First-principles data

r2SCAN+D4 predicts that orthorhombic CuO<sub>5</sub>Si<sub>2</sub> (Cmc2<sub>1</sub>, orthorhombic) has a density ρ of 3.17 g cm⁻³. DFT-r2SCAN predicts that rhombohedral manganese rhodium telluride (Mn<sub>5</sub>Rh<sub>7</sub>Te<sub>2</sub>) (R-3m, rhombohedral) has a density ρ of 9.81 g cm⁻³, a ΔE vs. competing phases of 26 meV atom⁻¹, an E<sub>coh</sub> per atom of 4.58 eV per atom and a Fermi-level density of states of 0.25 per eV per atom.